Compound  Symmetry  System  Functional  Remark  Result
Si vacancy defect near the (001) Si/Si$_{3}$N$_{4}$ interface  -  5.5 Å into the Si from interface 2, at a site bonded to 4 Si  DFT-HSE06  one site in one model  net spin moment (charge state -1) 1 μB; shortest distance across the vacancy, Si-Si (charge state -1) 2.62 Å; largest Hirshfeld spin of one atom, on Si (charge state -1) 0.22 μB
gaseous MnH(CO)5  -  name: pentacarbonylhydridomanganese  ωB97M-V//ωB97X-D3(BJ)  not checked against measurements  adiabatic electron affinity 0.24 eV
hydrogenated amorphous silicon, with 10% H (modelled as H12Si108)  -  reaction Si-H + H2O → Si-OH + H2 of one molecule with one Si-H bond, lowest found in a search over such bonds  r2SCAN+rVV10  this method missed its lab check on reaction energies; a learned potential made the glass; some cells of the glass have a lower form  reaction energy (from the free gas and the empty glass, with the by-product removed to the gas, negative if favourable) -0.78 eV
adsorbed BN on Mo(321)  -  -  rev-vdW-DF2  -  net Bader charge on the adsorbate -1.33 e; work function change on adsorption (one adsorbate per 1.11 nm²) 0.12 eV; highest harmonic wavenumber of the adsorbate 1157 cm-1
V_O defect in the interface region of HfO$_{2}$ on Si(001)  -  6.5 Å into the amorphous HfO2 from interface 1, the upper (001) face of Si against HfO2, at a site bonded to 3 Hf, Fermi level at the VBM of Si, against O2 molecules  DFT-r2SCAN  one site in one model; not checked against measurements  formation energy (charge +1) 5.05 eV; formation energy (charge 0) 6.19 eV
bixbyite In2O3  Ia-3  Mo on In's site, on the 24d site with 6 O neighbours at a mean 2.19 Å  r2SCAN with HSE06 band edges  a lower state may be missing; less sure for a partly filled d or f shell; the host's gap may be too narrow  transition level above valence band (+3/+2) 1.79 eV; transition level below conduction band (+3/+2) 0.82 eV; transition level above valence band (+2/+1) 2.43 eV; transition level below conduction band (+2/+1) 0.18 eV
amorphous indium gallium zinc oxide with an atomic ratio of In:Ga:Zn = 4:1:1  -  O atom (bonded to 2 In and 1 Ga at 1.84 to 2.06 Å), defect-free, quenched sample 3  DFT-r2SCAN  such values missed their lab check; a learned potential made the glass  quadrupole coupling C_Q of ¹⁷O 4.10 MHz; field-gradient asymmetry η 0.82
ZrIr  Cmcm  -  DFT-r2SCAN  not checked against measurements  ballistic conductance per area (across the (111) plane) 0.548 ×10¹⁵ S/m²; ballistic conductance per area (mean over all planes) 0.434 ×10¹⁵ S/m²
LaNiSi  I4$_{1}$md  r2SCAN structure  PBEsol + Boltzmann transport with a constant mean free path  the same calculation in r2SCAN missed its lab check  apparent carrier density from the size of the mean Hall coefficient at 295 K 3.54 ×10²² cm⁻³; Hall mobility at 295 K per nm of mean free path 0.834 cm²/(V s)
a-Si$_{3}$N$_{4}$ with 4.3 NH$_{2}$/nm² and 4.3 NH/nm²  -  etch step (*N)3Si(NH2) + H2O(g) → (*N)2Si(NH2)(OH) + *NH (H2O breaking the Si-N back bond), at the Si that starts bonded to N at 1.72, N at 1.75, N at 1.77 and N at 1.77 Å, whose 1.77 Å bond breaks, 1.16 nm² cell  RPBE//r2SCAN+rVV10  not checked against measurements; one patch of a glass that a learned potential made; one site of one small amorphous model; the surface is metastable, as it has a lower form  adsorption energy before reaction (negative if bound) -0.19 eV; reaction energy (from the separated reactants to the product, at the best site found) -0.06 eV
I(ads) as an atomic adsorbate on Si-terminated NbSi$_{2}$(10$\bar{1}$2)  -  -  rev-vdW-DF2  -  shortest bond from adsorbate I to surface Si 2.59 Å; shortest bond from adsorbate I to surface Nb 2.96 Å
alpha-Al2O3  R-3c  N on O's site next to a vacancy of O, charge +2, spin 1/2, about C1 symmetry, nucleus: O with 4 Al at 1.83 to 2.03 Å, 2.78 Å from the atom with the most spin  r2SCAN on HSE06 geometries  in a test radical the isotropic part was over 25% off the all-electron value  isotropic ¹⁷O hyperfine coupling a -10.9 MHz; axial ¹⁷O hyperfine coupling b (A∥ = a + 2b) -5.96 MHz
O$_{2}$ interstitial in amorphous In-Ga oxide with a cation ratio of In:Ga = 1:5  -  at a site beside a void where it rests at charge 0 as a triplet O2 molecule, with O bonded to no metal, and O bonded to no metal  HSE06 (relaxed in HSE06)  a learned potential made the glass; not checked against measurements, and a related check on crystals missed; one site in one model; includes a lasting rearrangement of the glass  transition level below conduction band (0/-2) 0.79 eV; transition level below conduction band (0/-1) 0.98 eV; transition level below conduction band (-1/-2) 0.60 eV
Ni(CH$_{2}$CHCH$_{2}$)$_{2}$ on Si-terminated NiSi$_{2}$(111)  -  -  r2SCAN+rVV10//rev-vdW-DF2  the same calculation in rev-vdW-DF2 missed its lab check  adsorption energy (negative if bound) -3.17 eV; formation energy (against Ni(s), CH4(g) and H2(g)) 4.89 eV
Lu,Ta-codoped polar orthorhombic HfO$_{2}$ (Pca2₁) with 3.12% Lu and 3.12% Ta on the cation sites  -  stress-free, one quasi-random Hf30LuTaO64 cell, uniform polarization reversal with the polar and spacer layers swapping roles  r2SCAN+rVV10  not checked against measurements  energy of the reversed state relative to the start, with the dopants left in place 0.1 meV per formula unit; spontaneous polarization (half the charge switched along c) 53.8 μC/cm²
an isolated pair of neutral Ca and Xe atoms  -  lowest electronic state found, spin-unrestricted  scalar-relativistic Hartree-Fock  unlike r2SCAN's  net number of unpaired spins (1.3 Å apart) 2